First-principles data

GeO8SnTi2 [Pmmm, no. 47] by DFT-PBEsol -> harmonic mean of the directional hole effective masses 1.615 m₀, Voigt–Reuss–Hill shear modulus 107.3 GPa, Young's modulus (Voigt–Reuss–Hill average) 276.3 GPa, highest Γ-point phonon frequency of the simulation cell 812.6 cm^-1
HfO8Ti3 [C222, no. 21] by DFT (LDA) -> unit-cell edge length a 5.362 angstrom, unit-cell edge length b 9.759 angstrom, unit cell dimension c 5.368 angstrom
VRu2Fe [Fm-3m], Mo substituting for V, 1 in 8 by DFT-PBEsol (remark: doubtful: the average over energy may be far from the value at the Fermi level itself, and can even change the other way) -> spin polarization around the Fermi energy -21.13 %
MgO2Zn (10-10) surface [R-3m, no. 166], film 4.3 angstroms in thickness by DFT-PBEsol -> E_vac − E_VBM 4.1 eV
S3Sb4Te3 [Cm, no. 8] by DFT (r2SCAN) -> harmonic mean of the directional hole effective masses 0.128 m₀
Hf3O8Zr [I-42m, no. 121] by hybrid DFT (HSE06) -> calculated maximum gap around the Fermi energy 6.080 eV, calculated HOMO-LUMO gap 6.080 eV
Br2I2InLi [P2/m, no. 10], 2D sheet, 2 layers thick by PBE+D3(BJ) -> cleavage energy 0.2 J/m2
L12 Au3Pd by PET-OMAD-S (machine-learned potential) -> Voigt–Reuss–Hill shear modulus 33.49 GPa, Young's modulus (Voigt–Reuss–Hill average) 94.32 GPa, ΔE_mix vs. Fm-3m Pd and Fm-3m Au -79.92 meV/atom, Voigt-Reuss-Hill Poisson ratio ν_VRH 0.408, vL (polycrystal) 3.485 km s⁻¹, transverse wave speed cT in a polycrystalline solid 1.372 km s⁻¹
zirconium silicon telluride (ZrSiTe) [P4/nmm, no. 129], neutral silicon on the tellurium site (Si_Te), 24-atom simulation cell, with respect to the elemental phases by DFT-PBE (remark: doubtful: it includes the strain energy of another functional's geometry) -> formation enthalpy 1.1 eV
LaO8V2Y [I-4m2, no. 119] by PET-MAD-S 1.6 (machine-learned potential) -> volume per atom 14 A^3/atom
vanadium disilicide (VSi2), thin (0001)-oriented layer, t ≈ 10 Å, outermost V atoms replaced with Nb by DFT-PBEsol (remark: doubtful) -> vacuum work function 3.8 eV
TiSiN2O [Cc], (010) surface, 11.6 Å film by DFT (LDA) -> electron affinity 3.7 eV
sulfur (S) [Pm-3m, no. 221] by SevenNet-l3i5 (machine-learned potential) -> stiffness matrix element C11 67.01 GPa, stiffness matrix element C12 80.54 GPa, stiffness matrix element C44 10.80 GPa
ZrTa3C4 [P21/m], neutral Ta vacancy (site 2 of 3), 32-atom cell, from the pure elements by MACE-MPA-0 (machine-learned potential) -> formation enthalpy 4.9 eV
NiPtSi2 (0 1 0) surface [Pmn21, no. 31], film 16.2 angstroms in thickness by DFT (r2SCAN) -> vacuum work function 5.0 eV
CdI2-type iron(II) iodide by rev-vdW-DF2 -> density of electronic states g(E) within roughly 0.4 eV on either side of the Fermi level 1.061 states/eV per atom, spin polarization around the Fermi energy -80.31 %, max. atomic spin moment ms 3.360 μ_B [experiment: ordered moment = 3.7 μB (CdI2 type, for Fe)]
HfSi4Ti [F222, no. 22], nickel substitutional on silicon (Ni_Si) (14-fold site), substitution level 1/24 by DFT-PBEsol -> unit-cell edge length a 4.891 angstrom, unit-cell edge length b 8.351 angstrom, unit cell dimension c 8.710 angstrom, average bond length at the dopant site (14 nearest neighbors) 2.826 angstrom, ΔV/V (per-atom volumes) 0.062 %
zinc-blende SiGe [F-43m], neutral Si-on-Ge antisite, 32-atom cell, Ge-rich by DFT-PBEsol -> formation enthalpy -0.1 eV
CoNiPt [P4/nmm, no. 129] by DFT-PBE -> magnetic moment 0.9 μB/atom
As3Ga5InP3 (10-10) surface [P31m, no. 157], film 12.0 angstroms in thickness by DFT (r2SCAN) (remark: doubtful: it includes the strain energy of another functional's geometry) -> surface energy σ 0.6 J/m2
S4SnTa [P2/m, no. 10], 2D sheet, 2 layers thick by rev-vdW-DF2 -> cleavage energy 0.4 J/m2
In2O3S3V2 [C2, no. 5] by DFT (LDA) (remark: doubtful: it includes the strain energy of another functional's geometry) -> formation energy from the elements -1.5 eV per atom
zeta-Fe2N-type ditungsten carbide by DFT (LDA) -> density of electronic states g(E) within roughly 0.4 eV on either side of the Fermi level 0.472 states/eV per atom
CGe3 [P3m1, no. 156], neutral germanium vacancy (V_Ge) (site 6 of 6), Ge-rich environment, 32 atoms per supercell by DFT-PBEsol (remark: doubtful: a label or description may not fit the structure that was computed) -> formation enthalpy -0.5 eV
NiRu [P4/mmm], (101) surface, 10.5 Å film by r2SCAN+rVV10 -> density of electronic states g(E) within roughly 0.2 eV on either side of the Fermi level 1.310 states/eV per atom
CMgPbSe [R3m, no. 160] by DFT-PBE -> density of electronic states g(E) within roughly 0.2 eV on either side of the Fermi level 0.243 states/eV per atom, average Fermi velocity 2.626 10⁵ m/s
CNTi2 (11-20) surface [R-3m, no. 166], film 4.5 angstroms in thickness by DFT-PBE -> average distance from each atom to its closest neighbor 2.088 angstrom, geometric slab thickness excluding atomic radii 3.160 angstrom, minimum interatomic distance 2.046 angstrom
As4NbTa (0 1 0) surface [Cm, no. 8], film 8.4 angstroms in thickness by hybrid DFT (HSE06) -> calculated energy band gap 0.0 eV
Ba3O9SrTa2 [P-3m1, no. 164] by HSE06@PBE -> calculated energy band gap 5.2 eV
CNTa2 [P3m1, no. 156] by DFT (r2SCAN) -> unit-cell edge length a 3.251 angstrom, unit cell dimension c 5.887 angstrom
wurtzite AlP [P63mc] by r2SCAN+D4 -> volume per atom 20 A^3/atom
C5GeSi5Sn [Cm, no. 8] by DFT-PBEsol -> density of electronic states g(E) within roughly 0.4 eV on either side of the Fermi level 0.103 states/eV per atom